Computed values

PBEsol run on CrMoB₃ (C2/m, #12), 2/2 superlattice finished: mean Cr–neighbor distance (7 nearest neighbors) = 2.247 Å, mean Mo–neighbor distance (7 nearest neighbors) = 2.299 Å